According to HSE06, a vacant oxygen site near the boundary between (11-20)-oriented ZnO and its amorphous Al2O3 overlayer (0.8 Å into the amorphous Al2O3 from interface 2, at a site bonded to 2 Al + 1 Zn) (remark: one site in one model; this method missed its lab check) has an a_iso (27Al, atom with the most spin, q = +1) of 576.2 MHz.